First-principles data

According to GGA-PBEsol, the (100) surface of CrFeCo2 in I-4m2 (5.2 Å film) (remark: doubtful) has a theoretical energy gap of 0.0 eV.